Computed values

Q: What does DFT (r2SCAN) give for Ta2Rh9Cu (P4/mmm)?
A: The Ta 5d partial density of states at the Fermi level per eV per Ta atom is 0.44, the Rh 4d partial density of states at the Fermi level per eV per Rh atom is 0.85 and the Cu 3d partial density of states at the Fermi level per eV per Cu atom is 0.43.

Q: What does DFT (r2SCAN) give for KCu4As2 (R-3m)?
A: The Cu 3d partial density of states at the Fermi level per eV per Cu atom is 0.17, the As 4s partial density of states at the Fermi level per eV per As atom is 0.018 and the As 4p partial density of states at the Fermi level per eV per As atom is 0.53.

Q: What does DFT (r2SCAN) give for monoclinic Ca2Ru2C3 (No. 14)?
A: The Ca 3d partial density of states at the Fermi level per eV per Ca atom is 0.27, the Ru 4d partial density of states at the Fermi level per eV per Ru atom is 0.41 and the C 2p partial density of states at the Fermi level per eV per C atom is 0.20.

Q: What does DFT (r2SCAN) give for tetragonal YAuSb2 (No. 129)?
A: The Y 4d partial density of states at the Fermi level per eV per Y atom is 0.26, the Au 5d partial density of states at the Fermi level per eV per Au atom is 0.072, the Sb 5s partial density of states at the Fermi level per eV per Sb atom is 0.029 and the Sb 5p partial density of states at the Fermi level per eV per Sb atom is 0.38.

Task: estimate the DFT (r2SCAN) result for monoclinic La8CoRh2Pt (No. 10).
Answer: La 5d partial density of states at the Fermi level per eV per La atom 0.83, La 4f partial density of states at the Fermi level per eV per La atom 0.076, Co 3d partial density of states at the Fermi level per eV per Co atom 0.24, Rh 4d partial density of states at the Fermi level per eV per Rh atom 0.13 and Pt 5d partial density of states at the Fermi level per eV per Pt atom 0.073

Q: What does DFT (r2SCAN) give for tetragonal LaNiPdSnSb (No. 129)?
A: The La 5d partial density of states at the Fermi level per eV per La atom is 0.45, the La 4f partial density of states at the Fermi level per eV per La atom is 0.096, the Ni 3d partial density of states at the Fermi level per eV per Ni atom is 0.40, the Pd 4d partial density of states at the Fermi level per eV per Pd atom is 0.25, the Sn 5s partial density of states at the Fermi level per eV per Sn atom is 0.053 and the Sn 5p partial density of states at the Fermi level per eV per Sn atom is 0.23.

Task: estimate the DFT (r2SCAN) result for orthorhombic Mn2FeCoP2 (No. 26).
Answer: Mn 3d partial density of states at the Fermi level per eV per Mn atom 0.48, Fe 3d partial density of states at the Fermi level per eV per Fe atom 0.63, Co 3d partial density of states at the Fermi level per eV per Co atom 0.51 and P 3p partial density of states at the Fermi level per eV per P atom 0.16

Q: What does DFT (r2SCAN) give for eta-carbide W3Fe3C?
A: The W 5d partial density of states at the Fermi level per eV per W atom is 0.84, the Fe 3d partial density of states at the Fermi level per eV per Fe atom is 0.62 and the C 2p partial density of states at the Fermi level per eV per C atom is 0.14.